DFT results

1. Tb2Te3 (Fddd), (010) surface: the study of adsorption in HSE06 (starting from r²SCAN+rVV10's structures) HSE06-calculated oxygen adsorption energy ΔE_O 0.56 eV, HSE06-calculated sulfur adsorption energy ΔE_S -0.19 eV, ΔΔE_ads(O − S) from HSE06 hybrid DFT 0.75 eV
2. CaVSiO5 (No. 15): r²SCAN+U (remark: the magnetic order is undecided) net spin moment 0.00 μ_B/atom
3. ordered AgInTe0.5S1.5 (No. 5): DD-r²SCANH with spin-orbit coupling smallest vertical gap relative to the band gap Eg, both from DD-r2SCANH 0.00 eV
4. Zr6PtGa (No. 200): r²SCAN V/N 20.4 Å³ per atom
5. TlHPO3 (No. 14), (100)-oriented surface: band alignment (HSE06, as a correction to r²SCAN) conduction-band discontinuity ΔEC relative to cubic SiC at the HSE06 level 2.68 eV, Ev(cubic SiC) − Ev at the HSE06 level -0.39 eV, HSE06 barrier height min(Φe, Φh) from SiC (cubic) for the most stable surface orientation -0.39 eV
6. TlNi2Se2 (No. 139): r²SCAN modulus of elasticity in shear 20 GPa, Young modulus 53 GPa
7. KCu3O4 (Cmmm): r²SCAN V/N 14.6 Å³ per atom
8. AgHg2GaSe4 (No. 121), (001)-oriented surface: r²SCAN IP 5.47 eV
9. Sc2Rh5Si (No. 65): r²SCAN net spin moment 0.00 μ_B/atom
10. LiPmSb2 (No. 129): r²SCAN+rVV10 (remark: 4f levels left out) calculated E_gap 0.00 eV
11. YMoN2 (No. 62), (012)-oriented surface: r²SCAN workfunction 3.66 eV
12. GaNb3O9 (Pmc21): DD-r²SCANH with spin-orbit coupling calculated E_gap 4.67 eV
13. BaSm2O4 (No. 62): r²SCAN modulus of elasticity in shear 56 GPa, Young modulus 143 GPa
14. ordered RbNa2SbSe3.875S0.125 (No. 8): HSEsol formation energy from the elements -0.88 eV per atom
15. ZrNiZn4 (No. 160): r²SCAN V/N 14.6 Å³ per atom
16. Ca5Ni9P7 (No. 174): r²SCAN ρ_calc 4.85 g cm⁻³, energy above the convex hull of competing phases 75 meV per atom, E_coh 4.46 eV per atom, total density of states (TDOS) at EF 0.60 per eV per atom